DFT results

Calculations on the reaction cyclo[CH(Si)CHCHCHCH]* → (Cp)* + Si* on Si-terminated NiSi2(111) with rev-vdW-DF2 (remark: not checked against measurements) yield a ΔE_rxn (species adsorbed separately) of -0.17 eV.

With r²SCAN+rVV10, we obtain for the reaction AlHMe2 → AlMe2* + H* (dissociative adsorption) on bare Mo(110) surface (1.12 nm² cell) (remark: this method missed its lab check on barriers; a barrierless path may exist) a ΔE‡ (from the adsorbed state) of 0.07 eV, a TS energy vs. separated reactants of -2.80 eV and a ΔE‡_rev of 0.12 eV.

With transition-state theory on optB88-vdW//r²SCAN+rVV10, we obtain for the reaction Hf(OiPr)4 → Hf(OiPr)3* + OiPr* (Hf(OiPr)4 = tetraisopropoxohafnium) at a full inhibitor layer of butanethiol (bound by BuSH → C4H9S* + ½ H2; 5.7 per nm²), less one molecule per cell, on pristine Ru(0001) (1.57 nm² cell, gas at 10 Pa) (remark: not checked against measurements; from a constrained structure, not a true saddle; with estimated vibrations) a log10 of the first-order rate constant for reaction of the adsorbed species, in s⁻¹, at 250 °C of -28.1.

With r²SCAN+rVV10, we obtain for the reaction In(CH3)3(g) + NH2* → NH(In(CH3)2)* + CH4(g) (exchange with a surface group; the two bonds swap partners) at a surface Ga atom on GaN(0001) with H background coverage around the reaction site (H on three top atoms in four, a neighbouring Ga bears H, 1.05 nm² cell) (remark: the surface rearranged as it relaxed) an interatomic distance of the newly created In-N bond in the reaction product of 2.09 Å.

With r²SCAN+rVV10//rev-vdW-DF2, we obtain for breakdown of CHCCCHCHC already adsorbed on Ni/Si-terminated NiSi(111) into CHCHCCCH* and adsorbed C (remark: the same calculation in rev-vdW-DF2 missed its lab check) an E_TS − E_IS, with the adsorbed reactant as initial state of 1.40 eV.

With PBE0-D3(BJ)//ωB97X-D3(BJ), we obtain for the gas-phase dissociation PH2Ph → PHPh + H (remark: not checked against measurements) a BDE at 0 K of 3.09 eV.

With HSE06 ΔSCF on r²SCAN+rVV10 geometries, we obtain for a surface O atom (bonded to 2 Si, and to Al of the adsorbate; 0.8 Å below the adsorbate-free surface's top heavy atom) beside reacted AlCl3 (split into AlCl2 (on O) and Cl (on Si)) on surface of dried amorphous SiO2, with exposed Si atoms under strain and 1.4 free OH per square nanometre (coverage 0.69 per nm²) (remark: its lab check passed, but had no case like this; one small patch, and a learned potential made the glass; the surface is metastable, as it has a lower form; other products may be lower) an O 1s BE (vs. E_vac of the adsorbate-free surface, one-point calibration to experiment) of 539.21 eV and an O 1s relative binding energy (substrate line set to zero) of 1.05 eV.

With harmonic transition-state theory on rev-vdW-DF2, we obtain for the reaction Cu(cyclo[CCH2CH2CHCHCH2CH2CH])* → Cu* + cyclo[CCH2CH2CHCHCH2CH2CH]* on Al-terminated θ-CuAl2(001) (remark: this method missed its lab check on barriers; the surface itself rearranges; the saddle has no imaginary mode on a rigid slab) a log10 of the forward rate coefficient in s⁻¹ at 200 °C of 8.4, a log10 of the forward rate coefficient in s⁻¹ at 300 °C of 9.2, a log10 of the forward rate coefficient in s⁻¹ at 400 °C of 9.8 and a log10 of the reverse rate constant in s⁻¹ at 300 °C, per site at unit coverages of 8.6.